First-principles data

When the reaction MoH2Cp2(g) + 4/3 (CH3)2NNH2(g) → Mo(s) + 2 cyclo[CH2CH2CH2CHCH](g) + 4/3 CH3NCH2(g) + 2/3 N2(g) is calculated with RPBE//rev-vdW-DF2 (remark: this method missed its lab check, putting depositions too far uphill), the electronic reaction energy is -2.10 eV, the reaction free energy with each gas at 1 bar (200 °C) is -3.48 eV, the reaction free energy with each gas at 1 bar (300 °C) is -3.77 eV and the reaction free energy with each gas at 1 bar (400 °C) is -4.05 eV.

We ran RPBE//rev-vdW-DF2 on the surface species AlH(pentane-2,4-dionato) on aluminum/nickel-terminated NiAl(110) (acac: acetylacetonate) (remark: the same calculation in rev-vdW-DF2 missed its lab check) and found that its formation energy (against Al(s), CH4(g), H2O(g) and H2(g)) is 4.20 eV.

We ran r2SCAN on an O atom (bonded to 2 In, 1 Ga and 1 Zn; to 2 In and 1 Ga without the defect; 3.47 Å from the defect) at interstitial H (charge -1; as a hydroxyl; nearest metals Zn at 2.4 Å, Ga at 2.4 Å, Ga at 2.8 Å, Ga at 3.4 Å and Ga at 3.6 Å) in non-crystalline InGaZnO4 formed by cooling at 270 kelvin per picosecond (remark: such values missed their lab check; a learned potential made the glass; metals trap two of the electrons, and in HSE06 such forms are almost never as stable as charge +1; includes a lasting rearrangement of the glass) and found that its quadrupole coupling C_Q of ¹⁷O is 4.17 MHz and its field-gradient asymmetry η is 0.57.

We ran r2SCAN+rVV10 on an unsupported 6-cation-layer Hf0.5Zr0.5O2 (100) slab cleaved from the centrosymmetric orthorhombic Pbcn phase (indexed using lattice parameters 4.9, 5.7 and 5.2 Å, alternating planes of hafnium and zirconium, uptake of 1 H2O per 30 Å² cell on each face) (remark: not checked against measurements) and found that its mean bond length of OH bound to 2 cations (at the surface) is 2.18 Å and its mean Bader charge of OH bound to 2 cations (at the surface) is -0.69 e.

When cyclo[CH(SiI3)CHCHCHCH]* + * → cyclo[CH(SiI2)CHCHCHCH]* + I* on CoSi(100) (Co/Si-terminated) is calculated with rev-vdW-DF2 (remark: this method missed its lab check; the barrier may be too low, as DFT didn't follow the whole path), the activation barrier from the adsorbed reactant is 0.19 eV and the energy of the transition state relative to the gas-phase reactant is -2.14 eV.

When oxygen-vacancy–hydrogen complex near the interface of an amorphous HfO2 film on amorphous InGaZn4O7 (depth in a-InGaZn4O7 = 1.8 Å, relative to interface 1) is calculated with TASK (remark: one site in one model; the glass itself may hold the carrier; the passivant doesn't stay bonded at the defect; includes a wider rearrangement of the stack; the same calculation in HSE06 missed its lab check), the transition level above valence band of amorphous InGaZn4O7 (+3/+1) is 2.05 eV.

We ran PBEsol ΔSCF on HSE06 geometries on a Si atom (bonded to 1 H at 1.70 Å and 4 Si at 2.32 to 2.46 Å; bonded to the added H; 7.9 Å into the Si from the interface) at interstitial H (charge -1; 9.0 Å into the Si from the interface) in a stack of Si(001)–SiO2 interface subjected to a biaxial compression of 1.5% (remark: atoms' shifts narrowly missed their lab check; one small model of the interface; the frozen core made Si's shifts 12% too large in test molecules) and found that its core-level Si 2p binding-energy shift (relative to the mean line inside the Si without the defect) is -0.41 eV, its initial-state part of the Si 2p shift (relative to the mean line inside the Si without the defect) is -0.43 eV and its final-state (screening) part of the Si 2p shift (relative to the mean line inside the Si without the defect) is 0.02 eV.

We ran HISS on oxygen-vacancy–sulfur complex near the interface of an amorphous Al2O3 film on amorphous InGa3Zn2O8 (depth in a-Al2O3 = 0.7 Å, relative to interface 1) (remark: one site in one model; a lower structure may be missing; includes a wider rearrangement of the stack; an unsure charge correction; not checked against measurements) and found that its binding energy (positive if bound) relative to a free S atom (Fermi level at the VBM of amorphous InGa3Zn2O8) is 6.04 eV.

When site-exchange disorder in tetragonal Al3 Nb1 (I4/mmm) (tetragonal D022, degree of long-range order 0.00 on a scale from 0 for random to 1 for ordered) is calculated with PBEsol (remark: a cell changed shape, which a film might not allow), the density of states at the Fermi level is 0.52 states/(eV atom) and the energy above the perfect crystal is 0.282 eV/atom.

We ran HSE06 on r2SCAN geometries on an In atom (bonded to 5 O; 3.27 Å from the defect) at interstitial H (charge -1; as H on metal; nearest metals Zn at 1.7 Å, In at 1.7 Å, Zn at 2.5 Å, In at 3.1 Å and In at 3.3 Å) in amorphous 5:1:3 indium-gallium-zinc oxide (remark: such values missed their lab check, which had only other elements; a learned potential made the glass; usually not the lowest form at this charge) and found that its quadrupole coupling C_Q of ¹¹⁵In is 155 MHz.

We ran r2SCAN+rVV10 on the reaction AsH3(g) → AsH2* + H* (dissociative adsorption) at the two atoms of one dimer (bare Si and bare Si) on clean Si(001)-(2×1) modelled with a four-dimer supercell (lateral cell area of 1.18 nm²) and found that its length of the new As-Si bond in the product is 2.38 Å and its length of the new H-Si bond in the product is 1.49 Å.

We ran LDA on r2SCAN+rVV10 geometries on the Mg_Ti–V_O defect complex at the 180° (100) domain wall in tetragonal BaTiO3 (lattice parameters a and b constrained to those of SrTiO3, defect pair with q = 0 at (0.5, 0.5, 0.5) and (0.5, 0.5, 0) in nonpolar parent coordinates, areal pair density 1/(65 Å²), migrating wall held planar) (remark: not checked against measurements; may not be converged with the cell's length) and found that its barrier for the same area of wall without the defect is 0.350 eV.